Simulation summary

## GaAlAg2Te4 (#82), neutral vacant Al site (VAl), 32-atom cell, from the pure elements
r2SCAN results
defect formation enthalpy ΔHf: 3.08 eV

## InKTe2 (101) (#140), 8.3 Å film
PBE results
valence band maximum below the vacuum level: 4.42 eV

## Al2Ga2SiO8 (#12), neutral Li interstitial (Li_i), 39-atom cell, from the pure elements
SCAN results
remark: doubtful: it includes the strain energy of another functional's geometry
defect formation enthalpy ΔHf: 0.85 eV

## Sn2S3Te (R-3m)
MACE-MPA-0+D3(BJ) (machine-learned potential) results
mean atomic volume: 25.0 A^3/atom

## GeSi5N8 (I-4), neutral Si vacancy (site 1 of 2), 28-atom cell, from the pure elements
PBE results
defect formation enthalpy ΔHf: 10.12 eV

## ZrVCN (#156)
PBE results
density of states N(E) averaged over approximately EF ± 0.4 eV: 0.639 states/eV per atom
spin polarization near the Fermi level: 0.61 %
largest atomic spin magnetic moment: 0.357 μ_B

## W2SSe2Te (Cm)
PET-OMat-S (machine-learned potential) results
remark: doubtful: it includes the strain energy of another functional's geometry
heat of formation: -0.47 eV atom⁻¹

## ZrHf2S6 (#12), nanosheet, 2 layers
vdW-DF-cx results
remark: doubtful
electron effective mass m*: 0.46 m_e

## CoTh2N3 (100) (#71), 3.5 Å film
PBEsol results
⟨dNN⟩: 2.038 Å
film thickness (nucleus to nucleus): 2.276 Å
smallest interatomic separation: 1.892 Å

## TaSi (0001) (#194), 9.8 Å film
r2SCAN results
remark: doubtful: it includes the strain energy of another functional's geometry
surface energy γ: 1.30 J m-2

## InGaSe2 (P63mc)
PBE+D3(BJ) results
lattice parameter along the a axis: 3.892 Å
lattice parameter c: 16.41 Å
density: 5.283 g/cm3
⟨dNN⟩: 2.571 Å
mean layer spacing: 8.206 Å

## Sc4Y3N7 (#160)
MACE-MPA-0 (machine-learned potential) results
heat of formation: -1.82 eV atom⁻¹

## hexagonal close-packed iridium, substitutional Ni (NiIr), 1 in 36
PBEsol results
lattice parameter along the a axis: 2.716 Å
lattice parameter c: 4.400 Å
average nearest-neighbor distance at the 12-coordinate dopant site: 2.694 Å
relative variation of the volume per atom: -0.625 %

## MoTiWS6 (#156)
GFN1-xTB (tight binding) results
remark: doubtful: it relaxed to a cell whose proportions differ from the given one's by over 8%
bulk modulus: 57 GPa

## α-gallium oxide (0001) (#167), 4.5 Å film
PBEsol results
valence band maximum below the vacuum level: 6.20 eV

## MoZrN2 (11-20) (#187), 9.0 Å film
PBE results
density of states N(E) averaged over approximately EF ± 0.2 eV: 0.673 states/eV per atom

## ZnGePAs (R3m)
PBEsol results
remark: doubtful: it includes the strain energy of another functional's geometry
heat of formation: -0.04 eV atom⁻¹

## ThGeO4 (I41/amd), (100) surface, 10.9 Å film
r²SCAN+D3(BJ) results
calculated Eg (direct): 4.399 eV

## indium bismuthide, thin (100)-oriented layer, about 10 Å thick, with Sb for the outermost Bi
PBE results
⟨dNN⟩: 3.110 Å
geometric thickness (center to center of the outermost atoms): 7.388 Å
distance from a substituted site to the nearest host atom in the film: 3.048 Å

## wurtzite zinc sulfide (#186), Cd replacing Zn (CdZn), 1 in 18
MACE-MPA-0 (machine-learned potential) results
ΔE_sub: 0.45 eV

## CaC2-type lutetium dicarbide (100), 8.8 Å film
PBEsol results
⟨dNN⟩: 1.657 Å
film thickness (nucleus to nucleus): 7.248 Å
smallest interatomic separation: 1.284 Å

## NiPdSi2 (#26)
PBEsol results
density of states N(E) averaged over approximately EF ± 0.4 eV: 0.271 states/eV per atom

## GaMg6Sb (#25), Bi replacing Sb (BiSb), 1 in 4
PBE+D4 results
remark: doubtful: it includes the strain energy of another functional's geometry
ΔE_sub: 0.23 eV

## ordered Sn0.2Si0.3Ge0.5 (#8), Al replacing Sn (AlSn) (site 2 of 2), 1 in 6
PBE results
ΔE_sub: -0.20 eV